Simulation summary

crystal & space group & case & functional & remark & me* [m_e] \\
\hline
InBiS & C2/m & free-standing 2D crystal, 5 layers & optB88-vdW & - & 0.14 \\
HfTeSe4 & C2/m & sheet, 2 layers & DFT-r2SCAN & doubtful & 0.16 \\
VPO₅ (vanadyl phosphate) & P4/nmm & - & DFT (LDA) & doubtful: it relaxed to a cell whose proportions differ from the given one's by over 8% & 1.61 \\
NaHgSe & C2/m & - & DFT-HSE06 & - & 0.23 \\
Cu₂ScAlS₂Se₂ & C2 & - & DFT-PBEsol & doubtful & 0.78 \\
CsRbNa₂Cd₂O₄ & C2 & - & DFT-r2SCAN & - & 0.34 \\
Ba₂MgS₂I₂ & I4/mmm & - & DFT-PBEsol & - & 0.48 \\
HfSn₂S₅Se & Cm & - & DFT (LDA) & - & 0.82 \\
TaNb3O10 & Pm & - & DFT-r2SCAN & doubtful & 0.78 \\
CsNaTlBi & R3m & - & DFT-HSE06 & - & 0.27 \\
LiAgUF₈ & I4̄m2 & - & HISS & doubtful & 8.38 \\
Ge₄SSe₂Te & Pm & - & r2SCAN+rVV10 & - & 0.25 \\
ordered BaAs₂.₅P₀.₅ & Cm & - & TPSS & - & 0.35 \\
ordered Ba₀.₅Ca₀.₅As & P6̄m2 & - & DFT-HSE06 & - & 0.21 \\
Ra₂AsI & R3̄m & - & r2SCAN+D3(BJ)-ATM & - & 0.46 \\
TiP₂O₆F₂ & P3̄ & - & r2SCAN+D3(BJ) & doubtful & 2.51 \\
Na₂BeGeSe₄ & I4̄ & - & DFT-PBEsol & doubtful & 1.68 \\
Zn2SiGeP3Sb & P1 & - & AM05 & - & 0.18 \\
ScGa11Ge6O30 & P1 & - & DFT-r2SCAN & - & 0.30 \\
CsAlSe2 & C2/c & - & HSEsol & - & 0.28 \\
Zn₂Ga₂N₂SO & Pm & - & DFT-PBEsol & doubtful: the gap is so narrow that the bands may be inverted & 0.12 \\
BiSbTe₃ & Pmn2₁ & free-standing 2D crystal, 2 layers & HISS & - & 0.15 \\
CsKAcBiTe₄ & P2/m & - & DFT-r2SCAN & doubtful & 0.27 \\
Ba₂Ca₂Cd₂AsPBi₂ & Cm & - & GLLB-SC & - & 0.10 \\